Computed values

We ran PBEsol on the band of the rock of CH3 bonded to Si (the 2nd highest in wavenumber of 3 such; one mode per cell) at the reacting site after the step N-H* + SiMe3Cl → N-SiMe2Cl* + CH4 on β-Si3N4(0001) with 6.0 NH2 and 6.0 NH per nm² (1.5 nm² cell) (remark: not checked against measurements; the product may have lower forms; rough, from few k-points) and found that its infrared intensity (per cell, summed over both in-plane directions) is 62 km/mol.